Computed values

| Formula | Space group | Method | Result | experiment |
|---|---|---|---|---|
| Al3Sr4Ba2Sb3O18 | I4/mmm | r²SCAN | ρ_calc 6.25 g cm⁻³; formation energy with respect to competing phases 15 meV/atom; cohesive energy E_c 5.45 eV per atom | - |
| Sr(NO3)2 | P21/c | r2SCAN+rVV10 | formation energy from the elements -1.20 eV per atom | Sr(NO3)2 (Pa-3): formation enthalpy = -978 kJ/mol (298 K) |